DFT results

formula	case	theory	remark	trap energy E_T − E_V for the +1/0 transition, with E_V of 4H-SiC [eV]	trap energy E_T − E_V for the 0/-1 transition, with E_V of 4H-SiC [eV]
C on Si's site with added F near the interface of nitrided SiO2 on the polar faces of 4H-SiC	5.8 Å into the 4H-SiC from interface 1, the Si face, (0001), of 4H-SiC against nitrided SiO2	HSE06	one site in one model; a metastable level; this method missed its lab check	2.04	1.64